Relaxed structures from a DFT study of Al on In's site at the In core of the 30° Shockley partial in InP (F-43m)

They can include metastable forms and reference structures, such as a clean host or a free molecule. Learned potentials proposed many of the starting structures, and made any amorphous part.

The defect in the perfect supercell (AlIn287P288, charge -2), relaxed in r2SCAN:
576
Lattice="21.7031 -20.4618 0 21.7031 20.4618 0 0 0 16.707" pbc="T T T"
P 21.703 -17.904 0
In 24.115 -17.05 0
P 16.88 -14.497 0
P 24.117 -14.492 0
In 19.292 -13.642 0
In 26.529 -13.638 0
P 12.057 -11.085 0.001
P 19.293 -11.084 0.001
P 26.534 -11.079 -0.001
In 14.469 -10.232 0.001
In 21.705 -10.23 0
In 28.946 -10.226 -0.002
P 14.469 -7.673 0.001
P 21.708 -7.672 0.001
In 9.644 -6.821 0.001
In 16.881 -6.82 0.001
In 24.121 -6.82 0.001
P 9.645 -4.263 0.001
P 16.88 -4.262 0.001
P 24.115 -4.262 0.001
P 31.351 -4.264 -0.001
P 38.579 -4.264 0.002
In 4.821 -3.41 0.001
In 12.056 -3.41 0.001
In 19.291 -3.408 0.001
In 26.527 -3.41 0.001
P 4.822 -0.852 0.001
P 12.056 -0.852 0.001
P 26.526 -0.852 0.002
P 40.992 -0.854 0.001
P 19.29 -0.849 0.002
In -0.003 0 0
In 7.233 0.002 0.001
In 14.468 0.002 0.001
In 21.702 0.002 0.002
In 28.938 -0.001 0.001
In 36.17 -0.01 -0.001
P 36.171 2.549 -0.001
P 7.234 2.56 0.001
P 14.468 2.56 0.001
P 21.702 2.56 0.002
P 28.937 2.557 0.002
In 9.645 3.414 0
In 16.878 3.416 0.002
In 24.114 3.411 0.002
In 31.351 3.404 0.001
In 38.582 3.406 0
P 9.647 5.973 0.001
P 16.877 5.975 0.002
P 24.113 5.969 0.002
P 31.35 5.963 0.001
In 12.057 6.826 0
In 19.29 6.823 0.002
In 26.525 6.82 0.002
In 33.761 6.818 0.001
P 12.057 9.384 0.002
P 19.289 9.381 0.002
P 26.524 9.378 0.002
In 21.701 10.232 0.002
In 28.937 10.229 0.002
P 21.696 12.79 0.002
P 28.935 12.788 0.002
In 24.109 13.641 0.002
P 24.112 16.199 0.001
In 19.287 17.051 0
In 20.498 -17.051 2.089
P 20.499 -14.493 2.089
P 27.732 -14.493 2.089
In 15.675 -13.643 2.089
In 22.911 -13.639 2.088
P 15.675 -11.085 2.089
P 22.913 -11.081 2.088
P 30.144 -11.083 2.09
In 10.851 -10.232 2.089
In 18.087 -10.231 2.089
In 25.326 -10.229 2.088
P 10.85 -7.674 2.09
P 18.088 -7.672 2.089
P 25.336 -7.671 2.085
P 32.557 -7.674 2.089
In 13.263 -6.821 2.089
In 20.5 -6.819 2.089
In 27.752 -6.821 2.08
In 34.965 -6.82 2.053
P 6.027 -4.264 2.09
P 13.262 -4.263 2.089
P 20.497 -4.261 2.09
P 27.735 -4.263 2.088
P 34.968 -4.264 2.089
In 8.439 -3.41 2.089
In 15.674 -3.409 2.09
In 22.909 -3.409 2.09
In 30.147 -3.413 2.088
In 37.377 -3.41 2.09
P 1.203 -0.853 2.088
P 8.439 -0.852 2.089
P 15.674 -0.851 2.09
P 22.908 -0.851 2.09
P 30.145 -0.856 2.088
P 37.378 -0.853 2.09
In 3.615 0 2.089
In 10.85 0.002 2.089
In 18.084 0.004 2.09
In 25.32 0.001 2.091
In 32.562 -0.019 2.08
In 39.789 0 2.09
P 32.558 2.543 2.085
P 3.616 2.558 2.088
P 10.851 2.56 2.088
P 18.084 2.563 2.091
P 25.32 2.558 2.091
P 39.789 2.558 2.089
In 6.028 3.411 2.089
In 13.262 3.415 2.089
In 20.496 3.413 2.091
In 27.732 3.41 2.09
In 34.967 3.405 2.088
P 13.261 5.973 2.089
P 20.495 5.971 2.091
P 27.731 5.968 2.09
P 34.967 5.964 2.088
In 8.44 6.822 2.09
In 15.666 6.842 2.081
In 22.907 6.822 2.091
In 30.144 6.817 2.09
P 15.659 9.405 2.071
P 22.906 9.38 2.091
P 30.143 9.376 2.09
In 10.851 10.232 2.091
In 18.077 10.237 2.086
In 25.318 10.231 2.09
P 18.055 12.795 2.071
P 25.315 12.789 2.09
In 20.475 13.642 2.081
In 27.728 13.64 2.09
P 20.492 16.199 2.089
In 22.905 17.051 2.089
P 21.703 -17.903 4.177
In 24.114 -17.051 4.177
P 16.882 -14.493 4.177
P 24.115 -14.493 4.177
In 19.293 -13.64 4.177
In 26.526 -13.64 4.178
P 12.058 -11.086 4.177
P 19.294 -11.082 4.177
P 26.527 -11.083 4.178
In 14.47 -10.232 4.177
In 21.706 -10.229 4.176
In 28.939 -10.231 4.178
P 14.47 -7.673 4.178
P 21.71 -7.671 4.176
P 28.942 -7.673 4.178
In 9.643 -6.822 4.178
In 16.882 -6.82 4.178
In 24.124 -6.82 4.174
In 31.353 -6.82 4.178
P 9.644 -4.263 4.178
P 16.88 -4.261 4.178
P 24.117 -4.262 4.177
P 31.351 -4.263 4.178
P 38.582 -4.262 4.179
In 4.82 -3.412 4.178
In 12.056 -3.41 4.177
In 19.292 -3.407 4.179
In 26.529 -3.411 4.177
In 33.762 -3.414 4.178
P 4.821 -0.853 4.177
P 12.056 -0.851 4.177
P 26.528 -0.853 4.178
P 33.763 -0.856 4.178
P 40.994 -0.852 4.178
P 19.29 -0.848 4.179
In 0 0.001 4.178
In 7.233 -0.001 4.178
In 14.467 0.003 4.178
In 21.703 0.002 4.179
In 28.94 -0.002 4.177
In 36.173 -0.001 4.178
P 7.233 2.558 4.178
P 14.467 2.561 4.178
P 21.701 2.561 4.18
P 28.939 2.556 4.178
P 36.173 2.557 4.178
In 9.644 3.411 4.178
In 16.876 3.422 4.176
In 24.114 3.411 4.18
In 31.353 3.402 4.174
In 38.584 3.411 4.178
P 9.645 5.968 4.178
P 16.871 5.983 4.172
P 24.112 5.97 4.18
P 31.351 5.961 4.176
In 12.055 6.822 4.178
In 19.286 6.826 4.177
In 26.525 6.82 4.179
In 33.761 6.818 4.177
P 12.056 9.379 4.179
P 19.283 9.385 4.175
P 26.523 9.378 4.179
In 14.465 10.238 4.175
In 21.696 10.234 4.177
In 28.936 10.228 4.179
P 14.459 12.796 4.16
P 21.686 12.792 4.172
P 28.934 12.787 4.179
In 16.872 13.642 4.174
In 24.102 13.641 4.176
P 24.11 16.199 4.177
In 19.29 17.053 4.178
In 20.498 -17.051 6.266
P 20.498 -14.493 6.266
P 27.731 -14.494 6.266
In 15.676 -13.641 6.266
In 22.91 -13.64 6.266
P 15.676 -11.083 6.266
P 22.91 -11.082 6.266
P 30.143 -11.084 6.266
In 10.852 -10.233 6.266
In 18.088 -10.23 6.266
In 25.322 -10.23 6.266
P 10.851 -7.675 6.266
P 18.091 -7.671 6.266
P 25.324 -7.672 6.266
P 32.556 -7.674 6.268
In 13.263 -6.821 6.266
In 20.504 -6.819 6.266
In 27.736 -6.82 6.267
In 34.967 -6.821 6.269
P 6.025 -4.264 6.266
P 13.262 -4.262 6.266
P 20.499 -4.261 6.266
P 27.734 -4.263 6.267
P 34.967 -4.264 6.268
In 8.437 -3.411 6.266
In 15.674 -3.408 6.266
In 22.911 -3.41 6.267
In 30.145 -3.411 6.267
In 37.378 -3.409 6.267
P 1.205 -0.852 6.266
P 8.438 -0.853 6.266
P 22.91 -0.852 6.267
P 30.145 -0.854 6.267
P 37.378 -0.852 6.266
P 15.673 -0.849 6.266
In 3.616 0 6.266
In 10.85 0 6.266
In 18.083 0.009 6.266
In 25.323 -0.001 6.267
In 32.557 -0.003 6.267
In 39.789 0.001 6.266
P 3.616 2.558 6.266
P 10.85 2.558 6.266
P 18.08 2.569 6.267
P 25.321 2.557 6.267
P 32.557 2.554 6.267
P 39.789 2.559 6.266
In 6.028 3.41 6.266
In 13.261 3.412 6.266
In 20.494 3.416 6.267
In 27.734 3.409 6.267
In 34.968 3.409 6.266
P 13.261 5.97 6.267
P 20.491 5.974 6.267
P 27.732 5.967 6.267
P 34.967 5.967 6.266
In 8.439 6.821 6.266
In 15.67 6.829 6.267
In 22.904 6.824 6.267
In 30.146 6.814 6.267
P 15.667 9.387 6.267
P 22.901 9.382 6.267
P 30.144 9.373 6.266
In 10.851 10.231 6.267
In 18.08 10.235 6.267
In 25.315 10.232 6.267
P 18.075 12.792 6.267
P 25.308 12.79 6.267
In 20.488 13.642 6.267
In 27.723 13.639 6.266
P 20.495 16.2 6.267
In 22.906 17.052 6.266
P 21.703 -17.903 8.354
In 24.114 -17.051 8.354
P 16.882 -14.493 8.355
P 24.115 -14.493 8.354
In 19.293 -13.64 8.355
In 26.526 -13.64 8.355
P 12.058 -11.086 8.355
P 19.294 -11.082 8.355
P 26.527 -11.083 8.355
In 14.47 -10.232 8.354
In 21.706 -10.229 8.355
In 28.939 -10.231 8.355
P 14.47 -7.673 8.354
P 21.71 -7.671 8.356
P 28.942 -7.673 8.356
In 9.643 -6.822 8.354
In 16.882 -6.82 8.354
In 24.124 -6.82 8.359
In 31.353 -6.821 8.357
P 9.644 -4.263 8.354
P 16.88 -4.261 8.354
P 24.117 -4.262 8.356
P 31.351 -4.264 8.356
P 38.582 -4.262 8.355
In 4.82 -3.412 8.355
In 12.056 -3.41 8.354
In 19.292 -3.407 8.354
In 26.529 -3.412 8.357
In 33.762 -3.414 8.357
P 4.821 -0.853 8.355
P 12.056 -0.851 8.355
P 26.528 -0.854 8.356
P 33.763 -0.857 8.356
P 40.994 -0.852 8.355
P 19.29 -0.848 8.354
In 0 0.001 8.355
In 7.233 -0.001 8.355
In 14.467 0.003 8.355
In 21.703 0.002 8.354
In 28.94 -0.002 8.357
In 36.173 -0.001 8.355
P 7.233 2.558 8.355
P 14.467 2.561 8.355
P 21.701 2.561 8.354
P 28.939 2.556 8.356
P 36.173 2.557 8.355
In 9.644 3.411 8.355
In 16.876 3.422 8.357
In 24.114 3.411 8.354
In 31.353 3.402 8.359
In 38.584 3.411 8.355
P 9.645 5.968 8.355
P 16.871 5.983 8.362
P 24.112 5.97 8.354
P 31.351 5.961 8.356
In 12.055 6.822 8.355
In 19.286 6.827 8.357
In 26.525 6.82 8.354
In 33.761 6.818 8.355
P 12.056 9.38 8.355
P 19.283 9.385 8.359
P 26.523 9.378 8.354
In 14.465 10.238 8.36
In 21.696 10.234 8.357
In 28.936 10.228 8.354
P 14.459 12.796 8.377
P 21.686 12.792 8.362
P 28.934 12.787 8.354
In 16.872 13.642 8.359
In 24.102 13.641 8.358
P 24.11 16.199 8.355
In 19.29 17.053 8.355
In 20.498 -17.051 10.443
P 20.499 -14.493 10.443
P 27.732 -14.493 10.443
In 15.675 -13.643 10.444
In 22.911 -13.639 10.443
P 15.675 -11.085 10.443
P 22.913 -11.081 10.444
P 30.144 -11.083 10.443
In 10.851 -10.232 10.442
In 18.087 -10.231 10.443
In 25.326 -10.228 10.445
P 10.85 -7.674 10.442
P 18.088 -7.672 10.443
P 25.336 -7.67 10.448
P 32.557 -7.674 10.446
In 13.263 -6.821 10.442
In 20.5 -6.819 10.443
P 6.027 -4.264 10.443
P 13.262 -4.263 10.442
P 20.497 -4.261 10.443
P 27.736 -4.263 10.446
P 34.968 -4.265 10.446
In 8.438 -3.41 10.443
In 15.674 -3.409 10.443
In 22.909 -3.409 10.443
In 30.147 -3.413 10.446
In 37.377 -3.41 10.443
P 1.203 -0.853 10.444
P 8.439 -0.852 10.443
P 15.673 -0.851 10.443
P 22.908 -0.851 10.443
P 30.146 -0.856 10.446
P 37.378 -0.853 10.443
In 3.615 0 10.443
In 10.851 0.002 10.443
In 18.084 0.004 10.442
In 25.32 0.001 10.443
In 39.789 0 10.443
P 32.558 2.543 10.448
P 3.616 2.558 10.443
P 10.851 2.56 10.444
P 18.084 2.563 10.443
P 25.32 2.558 10.443
P 39.789 2.558 10.443
In 6.028 3.411 10.443
In 13.262 3.415 10.444
In 20.496 3.413 10.443
In 27.732 3.41 10.443
In 34.967 3.405 10.445
P 13.261 5.973 10.445
P 20.495 5.971 10.443
P 27.731 5.968 10.443
P 34.967 5.964 10.444
In 8.44 6.822 10.443
In 22.907 6.822 10.443
In 30.144 6.817 10.443
P 22.905 9.38 10.443
P 30.143 9.376 10.443
In 10.851 10.231 10.444
In 18.077 10.238 10.448
In 25.318 10.231 10.443
P 25.315 12.789 10.443
In 27.728 13.64 10.443
P 20.492 16.199 10.445
In 22.904 17.051 10.444
In 27.752 -6.821 10.454
In 34.966 -6.82 10.485
In 32.562 -0.019 10.454
In 15.666 6.842 10.452
P 15.659 9.406 10.463
P 18.055 12.795 10.463
In 20.474 13.642 10.453
P 21.703 -17.904 12.531
In 24.115 -17.05 12.532
P 16.88 -14.497 12.532
P 24.117 -14.492 12.532
In 19.292 -13.642 12.532
In 26.529 -13.638 12.532
P 12.057 -11.085 12.531
P 19.293 -11.084 12.531
P 26.534 -11.079 12.533
In 14.469 -10.232 12.531
In 21.705 -10.23 12.531
In 28.946 -10.226 12.534
P 14.469 -7.673 12.531
P 21.708 -7.672 12.531
P 28.972 -7.668 12.543
In 9.644 -6.821 12.531
In 16.881 -6.82 12.531
In 24.12 -6.82 12.532
P 9.645 -4.263 12.531
P 16.88 -4.262 12.531
P 24.115 -4.262 12.532
P 31.352 -4.264 12.535
P 38.579 -4.264 12.532
In 4.821 -3.41 12.531
In 12.056 -3.41 12.531
In 19.291 -3.408 12.531
In 26.527 -3.41 12.532
P 4.822 -0.852 12.531
P 12.056 -0.852 12.531
P 26.526 -0.852 12.532
P 33.768 -0.886 12.544
P 40.992 -0.854 12.532
P 19.29 -0.849 12.531
In -0.003 0 12.532
In 7.233 0.002 12.532
In 14.468 0.002 12.531
In 21.702 0.002 12.531
In 28.938 -0.001 12.532
In 36.17 -0.01 12.535
P 36.171 2.549 12.533
P 7.234 2.56 12.532
P 14.468 2.56 12.531
P 21.702 2.56 12.531
P 28.938 2.557 12.532
In 9.645 3.414 12.532
In 16.878 3.416 12.531
In 24.114 3.411 12.532
In 31.351 3.404 12.532
In 38.582 3.406 12.533
P 9.647 5.973 12.532
P 16.877 5.975 12.532
P 24.113 5.969 12.532
P 31.35 5.963 12.532
In 12.057 6.826 12.533
In 19.29 6.823 12.532
In 26.525 6.82 12.532
In 33.761 6.818 12.531
P 12.057 9.384 12.532
P 19.289 9.381 12.532
P 26.524 9.378 12.531
In 21.7 10.232 12.532
In 28.937 10.229 12.531
P 21.696 12.79 12.532
P 28.935 12.788 12.531
In 24.109 13.641 12.531
P 24.112 16.199 12.532
In 19.287 17.051 12.533
In 31.392 -6.82 12.555
In 33.774 -3.451 12.555
In 14.454 10.272 12.556
In 16.837 13.643 12.556
P 14.393 12.843 12.658
In 20.492 -17.057 14.619
P 20.496 -14.498 14.619
P 27.742 -14.483 14.62
In 15.675 -13.643 14.62
In 22.908 -13.642 14.619
P 15.675 -11.085 14.619
P 22.911 -11.083 14.619
P 30.169 -11.059 14.62
In 10.851 -10.232 14.619
In 18.087 -10.231 14.62
In 25.323 -10.23 14.62
In 32.583 -10.192 14.621
P 10.85 -7.674 14.619
P 18.088 -7.673 14.62
P 25.329 -7.672 14.62
P 32.701 -7.621 14.621
In 13.262 -6.821 14.619
In 20.5 -6.819 14.62
In 27.743 -6.82 14.62
Al 34.966 -6.82 14.624
P 34.966 -4.418 14.622
P 6.027 -4.263 14.62
P 13.262 -4.263 14.619
P 20.497 -4.261 14.62
P 27.733 -4.262 14.62
In 8.439 -3.41 14.62
In 15.674 -3.409 14.62
In 22.909 -3.409 14.62
In 30.144 -3.411 14.621
In 37.35 -3.449 14.62
P 1.206 -0.851 14.62
P 8.439 -0.852 14.62
P 15.673 -0.851 14.62
P 22.908 -0.851 14.62
P 30.143 -0.854 14.62
P 37.364 -0.885 14.62
In 3.618 0.003 14.62
In 10.851 0.001 14.619
In 18.084 0.004 14.62
In 25.32 0.001 14.62
In 32.558 -0.011 14.62
In 39.775 -0.017 14.62
P 32.557 2.548 14.62
P 39.783 2.545 14.62
P 3.621 2.562 14.619
P 10.851 2.56 14.62
P 18.083 2.563 14.62
P 25.319 2.559 14.62
In 6.032 3.419 14.62
In 13.262 3.413 14.62
In 20.496 3.412 14.62
In 27.731 3.41 14.62
In 34.966 3.406 14.62
P 13.262 5.971 14.62
P 20.496 5.97 14.62
P 27.731 5.968 14.62
P 34.966 5.964 14.62
In 8.452 6.84 14.62
In 15.672 6.827 14.62
In 22.908 6.822 14.621
In 30.144 6.817 14.62
P 15.672 9.385 14.621
P 22.907 9.379 14.621
P 30.143 9.376 14.62
In 18.084 10.233 14.621
In 25.319 10.231 14.62
P 18.08 12.789 14.62
P 25.316 12.789 14.62
In 20.491 13.642 14.621
In 27.729 13.64 14.62
P 20.495 16.2 14.62
In 22.907 17.053 14.62
P 14.394 12.842 16.588
P 28.971 -7.668 16.697
In 31.391 -6.82 16.687
In 33.774 -3.45 16.688
P 33.768 -0.885 16.698
In 14.454 10.271 16.686
In 16.838 13.643 16.686
